First-principles data

a-InGaZnO4, O atom (of a hydroxyl; neighbours In at 2.05 Å (which has 6 O), In at 2.12 Å (6 O); H at 0.978 Å; 0.98 Å from the defect) at interstitial H (charge +1; as a hydroxyl; nearest metals Ga at 2.3 Å, In at 2.5 Å, Zn at 2.5 Å, In at 2.8 Å and In at 3.4 Å) by LAK with a full core hole on r2SCAN geometries (remark: such values missed their lab check; a learned potential made the glass; includes a lasting rearrangement of the glass) → O K-edge onset energy relative to that of the same atom in the defect-free cell 1.54 eV, E_centroid(with defect) − E_centroid(without defect) for the same atom's O K-edge absorption 1.02 eV